Computed values

C13H11N3O2Os (space group P-1) was studied in r2SCAN+rVV10, where its E above hull equals 217 meV/atom, its cohesive energy per atom equals 5.28 eV atom⁻¹, its mass density equals 2.43 g cm⁻³ and its SOC-corrected formation energy equals -0.121 eV atom⁻¹. La<sub>2</sub>RuCu (space group Fm-3m, #225) was studied in r²SCAN, where its electronic DOS at the Fermi energy equals 0.66 per eV per atom. Within r2SCAN+rVV10, Y<sub>4</sub>BiSb<sub>3</sub> (space group Pm-3m, #221) is found to have a B<sub>0</sub> of 64 GPa. Within r²SCAN, Pd<sub>8</sub>Bi<sub>2</sub>As (space group P4/mmm, #123) is found to have a resistivity × MFP, worst axis of 31.1 ×10⁻¹⁶ Ω m². Within r²SCAN, ScMgPd<sub>2</sub>Ga<sub>2</sub> (space group P-3m1, #164) is found to have a mean interband ε″ (800–2500 nm) of 23. Y<sub>5</sub>UN<sub>6</sub> (space group C2/m, #12) was studied in r²SCAN, where its total DOS at the Fermi energy calculated with SOC equals 0.35 per eV per atom. Pt3Te8 (space group R-3) was studied in r2SCAN+rVV10, where its total DOS at the Fermi energy calculated with SOC equals 0.52 per eV per atom. Within r²SCAN, KNaSb<sub>2</sub>O<sub>4</sub> (space group C2, #5) is found to have an electron DOS effective mass of 0.81 m_0, an effective DOS N<sub>c</sub> (T = 300 K) of 1.8e+19 cm⁻³, a CB1–CB2 separation of 1.44 eV, a m<sub>h</sub> of 2.2 m_0, a m*<sub>DOS</sub>,h of 3.8 m_0 and an effective valence band density of states (300 K) of 1.8e+20 cm⁻³. Within r²SCAN, Ca<sub>2</sub>IrPdAl<sub>4</sub> (space group Amm2, #38) is found to have an elastic stiffness constant C<sub>44</sub> of 34.5 GPa, an elastic stiffness constant C<sub>55</sub> of 33.9 GPa and an elastic stiffness constant C<sub>66</sub> of 70.0 GPa. CaPd<sub>5</sub>P (space group P4/mmm, #123) was studied in r²SCAN, where its bandwidth of hyperbolic dispersion equals 0.00 eV and its mean interband ε″ (800–2500 nm) equals 24. Within r²SCAN, Cu<sub>5</sub>GaAl<sub>2</sub> (space group I4/mmm, #139) is found to have an electronic DOS at the Fermi energy of 0.21 per eV per atom. Within r²SCAN, KSbO<sub>2</sub> (space group C2/c, #15) is found to have a B<sub>0</sub> of 31 GPa.